{"compound": "AmGe2VO7", "space_group": "C2", "method": "r2SCAN+U", "mean electron effective mass [electron masses]": 12.00}
{"compound": "Li6GeI8", "space_group": "Fm-3m", "method": "r2SCAN+rVV10", "mean electron effective mass [electron masses]": 0.44}
{"compound": "LiGdO2", "space_group": "P21/c", "method": "r²SCAN", "mean electron effective mass [electron masses]": 0.57}
{"compound": "C7H11NNiO8", "space_group": "P-1", "method": "r2SCAN+U+rVV10", "mean electron effective mass [electron masses]": 3.70}
{"compound": "C5H9NO2", "space_group": "P212121", "method": "r2SCAN+rVV10", "mean electron effective mass [electron masses]": 5.00}
{"compound": "NaCeCuTe3", "space_group": "Cmcm", "method": "r2SCAN+rVV10", "mean electron effective mass [electron masses]": 49.00}
{"compound": "C12H24MnN10O10", "space_group": "P-1", "method": "r2SCAN+rVV10", "mean electron effective mass [electron masses]": 20.00}
{"compound": "K3Ho(PO4)2", "space_group": "P21/m", "method": "r²SCAN", "mean electron effective mass [electron masses]": 0.59}
{"compound": "sillimanite-type lithium zinc fluorosulfate", "method": "r²SCAN", "mean electron effective mass [electron masses]": 0.53}
{"compound": "ScPaGe2O8", "space_group": "I-4m2", "method": "r²SCAN", "mean electron effective mass [electron masses]": 35.00}
{"compound": "CaMg2Br6", "space_group": "C2/m", "method": "r2SCAN+rVV10", "mean electron effective mass [electron masses]": 0.48}
{"compound": "C20H17F5N2O2", "space_group": "P1", "method": "r2SCAN+rVV10", "mean electron effective mass [electron masses]": 1.40}
{"compound": "CaCeO2Te", "space_group": "I4mm", "method": "r²SCAN", "mean electron effective mass [electron masses]": 15.00}
{"compound": "yttrium oxide (Y2O3)", "space_group": "R-3c", "method": "r²SCAN", "mean electron effective mass [electron masses]": 0.57}
{"compound": "Y3ReO8", "space_group": "P21/c", "method": "r²SCAN", "mean electron effective mass [electron masses]": 2.60}
{"compound": "C13H11ClF2N2O3", "space_group": "P-1", "method": "r2SCAN+rVV10", "mean electron effective mass [electron masses]": 3.00}
{"compound": "Y2MnCrO6", "space_group": "P21/c", "method": "r2SCAN+U", "mean electron effective mass [electron masses]": 3.80}
{"compound": "FrNdSe2", "space_group": "R-3m", "method": "r2SCAN+rVV10", "mean electron effective mass [electron masses]": 0.48}
{"compound": "Tl2Rh2NpS6", "space_group": "C2/m", "method": "r²SCAN", "mean electron effective mass [electron masses]": 0.50}
{"compound": "BaCaCdSe3", "space_group": "Cmcm", "method": "r2SCAN+rVV10", "mean electron effective mass [electron masses]": 0.36}
{"compound": "Ac3O4At", "space_group": "P4/mmm", "method": "r²SCAN", "mean electron effective mass [electron masses]": 0.29}
{"compound": "Cd(SO2)2(AsF6)2", "space_group": "Fdd2", "method": "r²SCAN", "mean electron effective mass [electron masses]": 7.70}
{"compound": "Sr5PbS6", "space_group": "C2/m", "method": "r2SCAN+rVV10", "mean electron effective mass [electron masses]": 0.45}
{"compound": "CsAuAl2Br8", "space_group": "R-3", "method": "r2SCAN+rVV10", "mean electron effective mass [electron masses]": 0.56}
{"compound": "schafarzikite-type MnSb2O4", "method": "r2SCAN+U", "mean electron effective mass [electron masses]": 1.20}
{"compound": "KNaBa2(BO3)2", "space_group": "C2/m", "method": "r²SCAN", "mean electron effective mass [electron masses]": 0.65}
{"compound": "C2H8N10O2", "space_group": "P21/c", "method": "r2SCAN+rVV10", "mean electron effective mass [electron masses]": 8.10}
{"compound": "MgB4", "space_group": "Pnma", "method": "r²SCAN", "mean electron effective mass [electron masses]": 0.48}
{"compound": "ScPaTe4", "space_group": "P2/m", "method": "r2SCAN+rVV10", "mean electron effective mass [electron masses]": 8.00}
{"compound": "C10H4Br4N2", "space_group": "P-1", "method": "r2SCAN+rVV10", "mean electron effective mass [electron masses]": 8.20}
{"compound": "zinc manganite (ZnMn2O4)", "space_group": "Cm", "method": "r2SCAN+U", "mean electron effective mass [electron masses]": 1.60}
{"compound": "C13H8Cu2N2O5", "space_group": "C2/c", "method": "r2SCAN+rVV10", "mean electron effective mass [electron masses]": 6.30}